{"formula": "B2 ScIr(110) surface", "sg": "Pm-3m, #221", "xc": "PBE", "work function [eV]": 4.13}
{"formula": "NaBaPt(10-10) surface", "sg": "P63/mmc, #194", "xc": "PBE", "work function [eV]": 2.46}
{"formula": "Pd5Pb4", "sg": "P-3m1", "case": "(0001) surface", "xc": "r2SCAN+rVV10", "work function [eV]": 3.79}
{"formula": "LiSc2Ru(110) surface", "sg": "Fm-3m, #225", "xc": "r2SCAN+rVV10", "work function [eV]": 3.77}
{"formula": "AlB2-type scandium diboride(0001) surface", "xc": "PBE", "work function [eV]": 3.11, "experimental value": "ScB2 (P6/mmm): work function 2.9 eV (298 K)"}
{"formula": "antiperovskite La3InO(111) surface", "xc": "r2SCAN+rVV10", "work function [eV]": 3.26}
{"formula": "Li3Te2(102) surface", "sg": "P4/nmm, #129", "xc": "r²SCAN", "work function [eV]": 3.97}
{"formula": "Pt5Ga(11-20) surface", "sg": "P63/mcm, #193", "xc": "r²SCAN", "work function [eV]": 5.50}
{"formula": "ScAg2In", "sg": "Fm-3m", "case": "(111) surface", "xc": "PBE", "work function [eV]": 4.40}
{"formula": "BaYGa4", "sg": "P6/mmm", "case": "(10-12) surface", "xc": "PBE", "work function [eV]": 3.29}
{"formula": "BaAlSi(10-11) surface", "sg": "P63/mmc, #194", "xc": "r2SCAN+rVV10", "work function [eV]": 3.14}
{"formula": "KMo2As2(001) surface", "sg": "I4/mmm, #139", "xc": "r2SCAN+rVV10", "work function [eV]": 1.58}
{"formula": "Nb2Sn5", "sg": "P-1", "case": "(001) surface", "xc": "r2SCAN+rVV10", "work function [eV]": 4.50}
{"formula": "Zr3Ni2(111) surface", "sg": "Cmmm, #65", "case": "without spin polarization", "xc": "r²SCAN", "work function [eV]": 3.90}
{"formula": "KNi2Si2(001) surface", "sg": "I4/mmm, #139", "case": "without spin polarization", "xc": "PBE", "work function [eV]": 1.65}
{"formula": "Pt2In3", "sg": "P-3m1", "case": "(11-20) surface", "xc": "r2SCAN+rVV10", "work function [eV]": 4.65}
{"formula": "marcasite-type iron diselenide(100) surface", "sg": "Pnnm, #58", "case": "without spin polarization", "xc": "r2SCAN+rVV10", "work function [eV]": 5.42}
{"formula": "Lu2Hf", "sg": "C2/m", "case": "(20-1) surface", "xc": "r²SCAN", "work function [eV]": 3.75}
{"formula": "BaRh2B2(001) surface", "sg": "I4/mmm, #139", "xc": "r²SCAN", "work function [eV]": 2.10}
{"formula": "ScAu2In", "sg": "Fm-3m", "case": "(110) surface", "xc": "r2SCAN+rVV10", "work function [eV]": 4.29}
{"formula": "Li2AcRh3(10-11) surface", "sg": "P6/mmm, #191", "xc": "r²SCAN", "work function [eV]": 2.97}
{"formula": "CsPt4P3(001) surface", "sg": "P4/mmm, #123", "xc": "r2SCAN+rVV10", "work function [eV]": 4.65}
{"formula": "LaNiSi(110) surface", "sg": "Cmce, #64", "case": "without spin polarization", "xc": "r2SCAN+rVV10", "work function [eV]": 2.26}
{"formula": "BaCu2", "sg": "P6/mmm", "case": "(0001) surface", "xc": "r²SCAN", "work function [eV]": 1.98}